{"compound": "AgAuCl2", "space_group": "Pccm, No. 49", "method": "vdW-DF-cx", "density [g cm⁻³]": 6.44}
{"compound": "ThIrSi3", "space_group": "I4mm", "method": "r2SCAN+rVV10", "density [g cm⁻³]": 9.61, "energy above the lowest-energy combination of other phases [meV atom⁻¹]": -23, "cohesive energy [eV/atom]": 6.54, "density of states at the Fermi level [per eV per atom]": 0.36}